Calculated properties

formula & symmetry & case & theory & remark & substitution energy [eV] \\
\hline
Na₃AsSe₃ & #198 & P at the As position, on 1 of 4 sublattice sites & PBE+D3 & doubtful: it includes the strain energy of another functional's geometry & 0.10 \\
Hf₂Zr₃NbN₆ & #156 & Ta at the Nb position, on 1 of 4 sublattice sites & SevenNet-l3i5 (machine-learned potential) & - & -0.15 \\
Y₃ScCu₄ & #229 & Sr at the Sc position, on 1 of 4 sublattice sites & PBE & - & 0.54 \\
Ge & Ia-3 & As substituting for Ge, 1 in 32 & LAK & doubtful: it includes the strain energy of another functional's geometry & 0.33 \\
Sc₂AlN₃ & #71 & Ti at the Sc position, on 1 of 10 sublattice sites & PBEsol & - & 0.24 \\
TiSnS₄ & #156 & Bi at the Sn position, on 1 of 4 sublattice sites & SevenNet-l3i5+D3(BJ) (machine-learned potential) & - & 1.17 \\
C15 HfMo₂ & - & Zn at the Mo position, on 1 of 16 sublattice sites & PBEsol & - & 0.65 \\
Cs₂HfCl₆ & #225 & Se at the Cl position, on 1 of 24 sublattice sites & PBE & - & 3.06 \\
SnSi₃Ge₄ & #5 & B at the Si position (site 3 of 3), on 1 of 12 sublattice sites & optB88-vdW & doubtful: it includes the strain energy of another functional's geometry & 0.83 \\
MnP-type PtGe & #62 & Ga at the Ge position, on 1 of 16 sublattice sites & SevenNet-l3i5 (machine-learned potential) & - & -0.37 \\
MgCd₂Zn₃O₆ & #156 & Al at the Cd position (site 2 of 2), on 1 of 6 sublattice sites & PBE & doubtful & -4.80 \\
RuIr2NiSi8 & Cmmm & Ga substituting for Ir, 1 in 4 & LDA & doubtful: it includes the strain energy of another functional's geometry & 2.38 \\